Calculated properties

| Crystal | System | Method | Remark | Surface reaction energy ΔE, each adsorbate in its own cell [eV] |
|---|---|---|---|---|
| reaction Al(iPr-amd)(CH3)2* → Al(iPr-amd)(CH3)* + CH3* on Al-terminated Ni2Al3(10-11) | iPr-amd: N,N'-diisopropylacetamidinate | r2SCAN+rVV10//rev-vdW-DF2 | this method puts whole depositions too far uphill | -0.88 |